DFT results

SnC5Si2 (space group Amm2); r²SCAN; formation enthalpy: 1.02 eV/atom
MgSc$_2$In (space group Cmcm); optB88-vdW; formation enthalpy: -0.31 eV/atom
SrLaAg$_2$As$_2$ (space group P$\bar{3}$m1); r²SCAN; formation enthalpy: -0.92 eV/atom
Na2BiInS4 (space group P2/m); HSE06; formation enthalpy: -0.88 eV/atom
Mg$_2$Zn$_2$S$_3$Te (space group P3m1); HSE06; formation enthalpy: -1.06 eV/atom
Tl$_2$PbI$_4$ (space group C2/m); PBEsol; formation enthalpy: -0.77 eV/atom
Y4ZrTa3As4 (space group C2/m); r²SCAN; formation enthalpy: -0.99 eV/atom
HfTiCSb (space group P$\bar{6}$m2); r2SCAN+D3(BJ)-ATM+SOC; formation enthalpy: -0.84 eV/atom
CsGaTe2 (space group P-1); PBEsol; formation enthalpy: -0.70 eV/atom
SbAsN$_6$ (space group R3); r²SCAN; formation enthalpy: 1.14 eV/atom
SnBiO2Br (space group I4mm); LDA; formation enthalpy: -1.53 eV/atom
Ti3AlB4 (space group Pmmm); PBEsol; formation enthalpy: -0.91 eV/atom